{"compound": "solid Co(C12H28NSi2)2 (C12H28NSi2 has SMILES CC(C)(C)C(=C[Si](C)(C)C)[N-][Si](C)(C)C)", "system": "molecular crystal, space group C2/c, 2 formula units per primitive cell", "method": "rev-vdW-DF2", "average cobalt–nitrogen bond length [angstrom]": 1.859, "average cobalt–carbon bond length [angstrom]": 2.053, "shortest H···H contact between neighboring molecules [angstrom]": 2.16, "smallest intermolecular C–H separation [angstrom]": 2.95, "smallest intermolecular Si–H separation [angstrom]": 3.50}